DFT results

With r²SCAN+rVV10, we obtain for the band of the antisymmetric N-C stretch of CH2 bonded to C and N (mixed with the skeletal bend at CH2 bonded to two C; 2 modes per cell) at the reacting site after the step O-H* + SiMe3(NC4H8) → O-SiMe2(NC4H8)* + CH4 on a-SiO2 terminated by OH at an areal density of 4.1 nm⁻² (1.5 nm² cell) (remark: not checked against measurements; one small patch, and a learned potential made the glass; the product may have lower forms) an infrared intensity (per cell, field normal to the surface) of 32 km/mol.